DFT results

## reduced-density amorphous InGaZnO4 (ρ = 5.24 g cm⁻³), Zn atom (bonded to 4 O; 3.80 Å from the defect) at interstitial H (charge +1; as a hydroxyl; nearest metals In at 2.6 Å, In at 2.7 Å, Ga at 3.0 Å, Ga at 3.1 Å and Zn at 3.1 Å)
r2SCAN results
remark: not checked against measurements; a learned potential made the glass; without the cell's charged background, about 0.2 eV higher per unit of positive charge; with the core hole its sign may differ
initial-state Zn 1s binding-energy shift (relative to its element's mean in the defect-free film): 0.01 eV
initial-state Zn 1s binding-energy shift (relative to the same atom without the defect): 0.03 eV

## a-InGaZnO (In:Ga:Zn = 2:1:2), Zn atom (bonded to 4 O; 2.98 Å from the defect) at interstitial H (charge -1; as H on metal; nearest metals Ga at 1.7 Å, Ga at 1.8 Å, In at 2.7 Å, Zn at 3.0 Å and Ga at 3.3 Å)
r2SCAN results
remark: not checked against measurements; a learned potential made the glass; usually not the lowest form at this charge; without the cell's charged background, about 0.2 eV higher per unit of positive charge; with the core hole its sign may differ
initial-state Zn 1s binding-energy shift (relative to its element's mean in the defect-free film): 0.00 eV
initial-state Zn 1s binding-energy shift (relative to the same atom without the defect): -0.22 eV

## a-InGaZnO (In:Ga:Zn = 1:1:4), Zn atom (bonded to 4 O; 3.52 Å from the defect) at interstitial H (charge -1; as a hydroxyl; nearest metals Zn at 2.4 Å, Zn at 2.6 Å, Zn at 2.6 Å, Ga at 2.7 Å and In at 2.7 Å)
r2SCAN results
remark: not checked against measurements; a learned potential made the glass; the structure isn't a minimum in HSE06; it may ionize in a larger cell; metals trap two of the electrons, and in HSE06 such forms are almost never as stable as charge +1; without the cell's charged background, about 0.2 eV higher per unit of positive charge; with the core hole its sign may differ
initial-state Zn 1s binding-energy shift (relative to its element's mean in the defect-free film): 0.13 eV
initial-state Zn 1s binding-energy shift (relative to the same atom without the defect): -0.18 eV

## amorphous Ga-Zn-O with Ga:Zn = 1:5, Zn atom (bonded to 4 O; 3.75 Å from the defect) at an O vacancy (charge +2; the missing O was bonded to 4 Zn; nearest metals Zn at 2.4 Å, Zn at 2.5 Å, Zn at 2.5 Å, Zn at 2.7 Å and Zn at 3.6 Å)
r2SCAN results
remark: not checked against measurements; a learned potential made the glass; without the cell's charged background, about 0.2 eV higher per unit of positive charge; with the core hole its sign may differ
initial-state Zn 1s binding-energy shift (relative to its element's mean in the defect-free film): 0.35 eV
initial-state Zn 1s binding-energy shift (relative to the same atom without the defect): 0.44 eV

## a-InGaZnO (In:Ga:Zn = 1:1:2), Zn atom (bonded to 4 O; 2.52 Å from the defect) at interstitial H (charge -1; as H on metal; nearest metals Ga at 1.6 Å, Ga at 2.4 Å, In at 2.4 Å, Zn at 2.5 Å and Zn at 3.2 Å)
r2SCAN results
remark: not checked against measurements; a learned potential made the glass; usually not the lowest form at this charge; without the cell's charged background, about 0.2 eV higher per unit of positive charge; with the core hole its sign may differ
initial-state Zn 1s binding-energy shift (relative to its element's mean in the defect-free film): -0.27 eV
initial-state Zn 1s binding-energy shift (relative to the same atom without the defect): -0.07 eV

## amorphous In-Zn-O with In:Zn = 1:3, Zn atom (bonded to 5 O; 3.77 Å from the defect) at an O vacancy (charge 0; the missing O was bonded to 2 In and 2 Zn; nearest metals Zn at 1.6 Å, Zn at 1.8 Å, In at 1.9 Å, In at 2.8 Å and Zn at 2.9 Å)
r2SCAN results
remark: not checked against measurements; a learned potential made the glass; with the core hole its sign may differ
initial-state Zn 1s binding-energy shift (relative to its element's mean in the defect-free film): 0.04 eV
initial-state Zn 1s binding-energy shift (relative to the same atom without the defect): 0.01 eV

## a-InGaZnO (In:Ga:Zn = 3:2:1), Zn atom (bonded to 4 O; 2.67 Å from the defect) at interstitial H (charge -1; as H on metal; nearest metals In at 1.9 Å, In at 1.9 Å, Zn at 2.7 Å, In at 3.2 Å and In at 3.3 Å)
r2SCAN results
remark: not checked against measurements; a learned potential made the glass; usually not the lowest form at this charge; without the cell's charged background, about 0.2 eV higher per unit of positive charge; with the core hole its sign may differ
initial-state Zn 1s binding-energy shift (relative to its element's mean in the defect-free film): 0.16 eV
initial-state Zn 1s binding-energy shift (relative to the same atom without the defect): -0.09 eV

## a-InGaZnO (In:Ga:Zn = 5:1:3), Zn atom (bonded to 5 O; 3.88 Å from the defect) at interstitial H (charge +1; as a hydroxyl; nearest metals Zn at 2.3 Å, Zn at 2.6 Å, In at 2.6 Å, In at 2.6 Å and Ga at 2.8 Å)
r2SCAN results
remark: not checked against measurements; a learned potential made the glass; without the cell's charged background, about 0.2 eV higher per unit of positive charge; with the core hole its sign may differ
initial-state Zn 1s binding-energy shift (relative to its element's mean in the defect-free film): -0.05 eV
initial-state Zn 1s binding-energy shift (relative to the same atom without the defect): 0.06 eV

## a-InGaZnO (In:Ga:Zn = 2:2:1), Zn atom (bonded to 4 O; 2.75 Å from the defect) at interstitial H (charge -1; as H on metal; nearest metals Ga at 1.7 Å, Zn at 1.8 Å, Zn at 2.7 Å, Ga at 3.0 Å and Ga at 3.1 Å)
r2SCAN results
remark: not checked against measurements; a learned potential made the glass; usually not the lowest form at this charge; without the cell's charged background, about 0.2 eV higher per unit of positive charge; with the core hole its sign may differ
initial-state Zn 1s binding-energy shift (relative to its element's mean in the defect-free film): 0.27 eV
initial-state Zn 1s binding-energy shift (relative to the same atom without the defect): 0.03 eV

## a-InGaZnO (In:Ga:Zn = 1:3:6), Zn atom (bonded to 4 O; 3.62 Å from the defect) at an O vacancy (charge 0; the missing O was bonded to 1 In and 2 Zn; nearest metals Zn at 1.6 Å, Zn at 1.7 Å, In at 1.9 Å, Zn at 3.0 Å and Zn at 3.0 Å)
r2SCAN results
remark: not checked against measurements; a learned potential made the glass; with the core hole its sign may differ
initial-state Zn 1s binding-energy shift (relative to its element's mean in the defect-free film): 0.01 eV
initial-state Zn 1s binding-energy shift (relative to the same atom without the defect): -0.12 eV

## amorphous In-Zn-O with In:Zn = 1:1, Zn atom (bonded to 4 O; 3.03 Å from the defect) at an O vacancy holding one H (charge +1; as H on metal; the missing O was bonded to 1 In and 3 Zn; nearest metals Zn at 1.9 Å, Zn at 2.0 Å, Zn at 2.2 Å, In at 2.4 Å and Zn at 3.0 Å)
r2SCAN results
remark: not checked against measurements; a learned potential made the glass; without the cell's charged background, about 0.2 eV higher per unit of positive charge; with the core hole its sign may differ
initial-state Zn 1s binding-energy shift (relative to its element's mean in the defect-free film): -0.24 eV
initial-state Zn 1s binding-energy shift (relative to the same atom without the defect): -0.15 eV

## amorphous In-Ga-Zn oxide (In:Ga:Zn = 1:2:1), Zn atom (bonded to 4 O; 3.77 Å from the defect) at an O vacancy (charge 0; the missing O was bonded to 1 In, 1 Ga and 1 Zn; nearest metals Ga at 1.6 Å, Zn at 1.8 Å, In at 2.0 Å, Zn at 3.4 Å and Ga at 3.5 Å)
r2SCAN results
remark: not checked against measurements; a learned potential made the glass; with the core hole its sign may differ
initial-state Zn 1s binding-energy shift (relative to its element's mean in the defect-free film): 0.43 eV
initial-state Zn 1s binding-energy shift (relative to the same atom without the defect): 0.08 eV

## amorphous In-Ga-Zn oxide (In:Ga:Zn = 3:1:2), Zn atom (bonded to 4 O; 2.81 Å from the defect) at interstitial H (charge -1; as a hydroxyl; nearest metals Ga at 2.5 Å, In at 2.8 Å, Zn at 2.8 Å, Zn at 3.2 Å and Ga at 3.3 Å)
r2SCAN results
remark: not checked against measurements; a learned potential made the glass; it may ionize in a larger cell; metals trap two of the electrons, and in HSE06 such forms are almost never as stable as charge +1; without the cell's charged background, about 0.2 eV higher per unit of positive charge; with the core hole its sign may differ
initial-state Zn 1s binding-energy shift (relative to its element's mean in the defect-free film): 0.87 eV
initial-state Zn 1s binding-energy shift (relative to the same atom without the defect): 0.61 eV

## amorphous In-Zn-O with In:Zn = 1:5, Zn atom (bonded to 4 O; 3.65 Å from the defect) at an O vacancy (charge +2; the missing O was bonded to 3 In; nearest metals In at 2.1 Å, In at 2.3 Å, In at 2.9 Å, Zn at 2.9 Å and Zn at 3.1 Å)
r2SCAN results
remark: not checked against measurements; a learned potential made the glass; includes a lasting rearrangement of the glass; without the cell's charged background, about 0.2 eV higher per unit of positive charge; with the core hole its sign may differ
initial-state Zn 1s binding-energy shift (relative to its element's mean in the defect-free film): 0.19 eV
initial-state Zn 1s binding-energy shift (relative to the same atom without the defect): 0.23 eV

## amorphous Ga-Zn oxide (Ga:Zn = 1:1), Zn atom (bonded to 4 O; 3.59 Å from the defect) at an O vacancy (charge 0; the missing O was bonded to 2 Ga and 1 Zn; nearest metals Ga at 1.4 Å, Zn at 1.8 Å, Ga at 2.1 Å, Ga at 3.3 Å and Zn at 3.3 Å)
r2SCAN results
remark: not checked against measurements; a learned potential made the glass; with the core hole its sign may differ
initial-state Zn 1s binding-energy shift (relative to its element's mean in the defect-free film): -0.28 eV
initial-state Zn 1s binding-energy shift (relative to the same atom without the defect): 0.07 eV

## amorphous In-Zn-O with In:Zn = 1:2, Zn atom (bonded to 4 O; 2.60 Å from the defect) at interstitial H (charge -1; as a hydroxyl; nearest metals Zn at 2.5 Å, Zn at 2.5 Å, Zn at 2.6 Å, Zn at 2.6 Å and In at 2.7 Å)
r2SCAN results
remark: not checked against measurements; a learned potential made the glass; it may ionize in a larger cell; metals trap two of the electrons, and in HSE06 such forms are almost never as stable as charge +1; without the cell's charged background, about 0.2 eV higher per unit of positive charge; with the core hole its sign may differ
initial-state Zn 1s binding-energy shift (relative to its element's mean in the defect-free film): -0.15 eV
initial-state Zn 1s binding-energy shift (relative to the same atom without the defect): -0.17 eV

## a-InGaZnO (In:Ga:Zn = 5:1:6), Zn atom (bonded to 4 O; 3.18 Å from the defect) at interstitial H (charge -1; as a hydroxyl; nearest metals In at 2.5 Å, In at 2.6 Å, Zn at 2.6 Å, Zn at 2.7 Å and In at 2.9 Å)
r2SCAN results
remark: not checked against measurements; a learned potential made the glass; it may ionize in a larger cell; metals trap two of the electrons, and in HSE06 such forms are almost never as stable as charge +1; includes a lasting rearrangement of the glass; without the cell's charged background, about 0.2 eV higher per unit of positive charge; with the core hole its sign may differ
initial-state Zn 1s binding-energy shift (relative to its element's mean in the defect-free film): -0.02 eV
initial-state Zn 1s binding-energy shift (relative to the same atom without the defect): -0.24 eV

## a-InGaZnO (In:Ga:Zn = 1:4:1), Zn atom (bonded to 4 O; 3.99 Å from the defect) at interstitial H (charge -1; as a hydroxyl; nearest metals Ga at 2.4 Å, Zn at 2.6 Å, In at 2.8 Å, In at 2.9 Å and Ga at 3.2 Å)
r2SCAN results
remark: not checked against measurements; a learned potential made the glass; metals trap two of the electrons, and in HSE06 such forms are almost never as stable as charge +1; without the cell's charged background, about 0.2 eV higher per unit of positive charge; with the core hole its sign may differ
initial-state Zn 1s binding-energy shift (relative to its element's mean in the defect-free film): 0.30 eV
initial-state Zn 1s binding-energy shift (relative to the same atom without the defect): -0.07 eV